Computed values

Within r²SCAN ΔSCF on r²SCAN+rVV10 geometries, a surface Ir atom (bonded to 9 Ir, and to C of the adsorbate; 0.1 Å above the adsorbate-free surface's top heavy atom) beside intact adsorbed CF3 on bare Ir(111) slab (at a coverage of 0.98/nm²) (remark: its lab check passed, but had no case like this) is found to have a binding energy of the Ir 4f7/2 photoemission line (zero at the Fermi level, calibrated using one measured line) of 60.59 eV, an E_B(Ir 4f7/2) − E_B(substrate Ir 4f7/2) of -0.22 eV, a ΔBE_initial(Ir 4f7/2) vs. substrate peak of -0.44 eV and a final-state (screening) contribution to the Ir 4f7/2 binding energy shift from the substrate line of 0.22 eV.